DFT results

PBEsol gives the point defect Nb_Ge in strontium orthogermanate (Sr2GeO4) (space group #14) (1 in 4) a total magnetization of the cell of 0.916 Bohr magnetons and a largest local spin magnetic moment μ_spin of 0.506 Bohr magnetons.
LDA gives a neutral In vacancy in a sheet of InSiTe3 (30-atom cell) (remark: doubtful) a total magnetization of the cell of 0.000 Bohr magnetons and a largest local spin magnetic moment μ_spin of 0.000 Bohr magnetons.
HSE06 gives the point defect Al_Ru in tetragonal perovskite SRO (space group #140) (25% Al) a total magnetization of the cell of 6.999 Bohr magnetons and a largest local spin magnetic moment μ_spin of 1.852 Bohr magnetons.
WC predicts that the point defect V_H^{×} in B3CsH3 (space group #225) (28-atom cell) has a total magnetization of the cell of 1 Bohr magnetons and a largest local spin magnetic moment μ_spin of 0.144 Bohr magnetons.
rMS-RPBEl predicts that the point defect V_S^{×} (site 1 of 2) in HgS2Te3Zn4 (space group #160) (40-atom cell) has a total magnetization of the cell of 0.097 Bohr magnetons and a largest local spin magnetic moment μ_spin of 0.015 Bohr magnetons.
rVV10 gives the point defect Mo_Zr in Hf2S3Se3Zr (space group #146) (1 in 4) a total magnetization of the cell of 2.003 Bohr magnetons and a largest local spin magnetic moment μ_spin of 1.479 Bohr magnetons.
optPBE-vdW predicts that Mo substituting for V in CsVCl6 (space group F-43m) (1 in 4) has a total magnetization of the cell of 0.998 Bohr magnetons and a largest local spin magnetic moment μ_spin of 0.604 Bohr magnetons.
r²SCAN+rVV10 gives the point defect Zn_Mn (site 2 of 2) in Mn3O4Rb2 (space group #2) (1 in 12) (remark: not the ground state) a total magnetization of the cell of 55 Bohr magnetons and a largest local spin magnetic moment μ_spin of 4.165 Bohr magnetons.